GaAl5P5As in Pm, Te substituting for P (site 1 of 5), 1 in 10 by DFT-PBEsol => substitution energy 1.4 eV
Al3FeZr2 in R-3m, no. 166, tantalum replacing zirconium, site fraction 1/8 by DFT-HSE06 (remark: doubtful: it includes the strain energy of another functional's geometry) => substitution energy 0.4 eV
Pb4ZnSnHg2Te8 in C2/m by vdW-DF2 => calculated band gap 0.0 eV
Pt5S4Se5Te in P3m1, Al substituting for Pt (site 3 of 5), 1 in 15 by rVV10 => substitution energy -1.1 eV